Calculated properties

Within DFT-r2SCAN, Sc₂GeS₄ [Pnma, no. 62] is found to have a ρ of 3.25 g/cm3, a decomposition energy ΔE_d (compound minus competing phases) of 78 meV/atom and a cohesive energy (E_coh) of 4.97 eV per atom.